With PBEsol, we obtain for hexagonal RbLaO2 (rubidium lanthanum oxide) (P6_3/mmc) an ε_s of 18.3. Calculations on CdCuOS (P4/nmm) (-0.75% biaxial strain in the (100) plane) with PBEsol yield a density of states N(E) averaged over approximately E_F ± 0.2 eV of 0.315 states/eV per atom, a strain energy E_s of 0.553 meV/atom and an average in-plane normal stress (+ tensile, − compressive) of -0.811 GPa. Calculations on hexagonal Mn3Ge (P63/mmc) with HISS (remark: doubtful) yield a lowest optical phonon frequency at Γ (imaginary shown as negative) of 84.14 1/cm. Calculations on monoclinic TiWS2Se2 (Cm) with GFN1-xTB (tight binding) (remark: doubtful: it relaxed to a cell whose proportions differ from the given one's by over 8%; without LO-TO splitting) yield a highest phonon wavenumber at q = 0 (without LO–TO splitting) of 392 1/cm. With PET-OMat-S (machine-learned potential), we obtain for hexagonal intermetallic Y2In (P6_3/mmc) (+1.2% uniaxial strain along [1-100]) a strain energy E_s of 0.636 meV/atom and a stress along the uniaxial loading direction (positive for tension) of 0.577 GPa. Calculations on monoclinic BeZnS2 (beryllium zinc sulfide) (Cm) with PBEsol yield an elastic Debye temperature θ_D of 479.3 K. Calculations on hexagonal NaSrP (sodium strontium phosphide) (P-62m) with GW (G0W0@PBEsol) yield a computed energy band gap of 2.10 eV. Calculations on orthorhombic Sc4YN5 (scandium yttrium nitride) (Immm) with r2SCAN yield a transverse sound velocity v_t of the polycrystalline aggregate of 5.765 km/s and an elastic Debye temperature θ_D of 824.1 K. With Stillinger-Weber (force field), we obtain for Cd2Hg2SSe3 (P3m1) an isotropic shear modulus μ (Hill approximation) of 26.14 GPa, an E_VRH of 67.69 GPa, an elastic stiffness constant C11 of 91.67 GPa, an elastic stiffness constant C12 of 37.61 GPa, an elastic stiffness constant C13 of 34.72 GPa and an elastic stiffness constant C33 of 96.86 GPa. With HSE06, we obtain for monoclinic SrSeF6 (C2/m) an atomic volume of 20.3 Å³/atom. With HSE06, we obtain for bct Si (I4/mmm) (+0.75% uniaxial strain along [001]) a computed energy band gap of 0.77 eV. In experiments on unstrained Si (Fd-3m), the band gap is 1.11 eV (indirect). With HSE06, we obtain for trigonal PbRuTeO6 (P312) (at 5 GPa) a magnetization M of 0.22 μ_B/atom. With PBEsol, we obtain for HfNb3Ru2Zn2 (I4mm) a transverse sound velocity v_t of the polycrystalline aggregate of 2.615 km/s and an elastic Debye temperature θ_D of 346.3 K. Calculations on tetragonal intermetallic MgPd2Ga (P4/mmm) with SevenNet-l3i5 (machine-learned potential) yield a lowest optical phonon frequency at Γ (imaginary shown as negative) of 83.96 1/cm. With r2SCAN, we obtain for AuPt2 (C2/m) (on the lattice of AuCu2) (remark: doubtful) a density of states N(E) averaged over approximately E_F ± 0.4 eV of 0.804 states/eV per atom. With r2SCAN, we obtain for tetragonal Al2SbBi (I-42d) (on the lattice of Ga2SbBi) an avg. NN distance r_NN of 2.687 Å and a mean distance between the aluminum site and the 4 closest atoms of 2.702 Å. With PBEsol, we obtain for orthorhombic intermetallic Na2Pd3 (Immm) an atomic volume of 20.1 Å³/atom. With r2SCAN, we obtain for rhombohedral LuLaN2 (lutetium lanthanum nitride) (R-3m) a formation energy of -1.71 eV per atom. Calculations on monoclinic Ca4SnAs7 (calcium tin arsenide) (Cm) with HSE06 yield a formation energy of -0.75 eV per atom. Calculations on cubic intermetallic Ni2AuSn (Fm-3m) with rSCAN yield a computed energy band gap of 0.00 eV. With PBEsol, we obtain for tetragonal intermetallic HfMo5Ga2 (P-4m2) an atomic volume of 15.4 Å³/atom. With PBEsol, we obtain for monoclinic NbWVC3 (niobium tungsten vanadium carbide) (Cm) a longitudinal sound velocity v_l (polycrystalline) of 7.450 km/s, a transverse sound velocity v_t of the polycrystalline aggregate of 4.167 km/s and an elastic Debye temperature θ_D of 635.5 K. Calculations on monoclinic potassium sodium niobate (Pm) (-0.75% biaxial strain in the (001) plane) with r²SCAN+D3(BJ) yield a computed energy band gap of 2.55 eV. Calculations on BaNiO2 (Cmcm) (+1.2% shear strain between [001] and [010]) with PBEsol (remark: without LO-TO splitting) yield a highest phonon wavenumber at q = 0 (without LO–TO splitting) of 597 1/cm.